DFT results

crystal; space group; case; theory; remark; result; experimental value
GeBiSbTe4; #11; -; r2SCAN+rVV10; -; calculated bandgap energy 0.5 eV; GeBiSbTe4 (trigonal, R-3m): band gap 0.2 eV
BeHgZn2S4; #160; (11-20) slab, 5.6-Å-thick slab; r2SCAN; -; calculated minimum vertical band gap 2.436 eV; -
FeGa; R-3m; Bi substituting for Ga (site 1 of 3), 1 in 13; PBEsol; -; substitution energy E_sub 2.6 eV; -
KPtF6; R-3m; (11-20) surface, 7.6 Å film; HSE06; doubtful: it includes the strain energy of another functional's geometry; γ_surf 0.0 J/m2; -
LiPoO2Br; #11; (010) slab, 6.1-Å-thick slab; HSEsol; -; conduction band minimum below the vacuum level 3.0 eV; -
ordered In0.5Ga0.5Se; #156; 2D sheet, 1L; HSE06@PBE; doubtful; conduction band minimum below the vacuum level 3.9 eV; -
Ti5PtZn2; #12; Ga incorporated on the Zn sublattice, 1/8 substitution; PBEsol; -; average DOS within approximately ±0.4 eV of the Fermi level 1.171 states/eV per atom; -
rhombohedral nickel carbide; -; F incorporated on the C sublattice, 1/8 substitution; PET-MAD-S 1.6 (machine-learned potential); -; substitution energy E_sub 0.3 eV; -
Pt2Cu13; #2; (001) slab, 10.9-Å-thick slab; r2SCAN; -; average DOS within approximately ±0.2 eV of the Fermi level 0.320 states/eV per atom; -
TlMnAlF6; #149; neutral H interstitial, periodic cell with 27 atoms; PBEsol+U; -; "total magnetic moment per cell 14 Bohr magnetons; largest local magnetic moment (spin contribution) 4.692 Bohr magnetons"; -
Sc3GeTe2; C2/c; (010) surface, 18.1 Å film; PBEsol; -; γ_surf 1.4 J/m2; -
Pb2HgS3; #12; (100) slab, 12.0-Å-thick slab; mTASK; -; conduction band minimum below the vacuum level 2.4 eV; -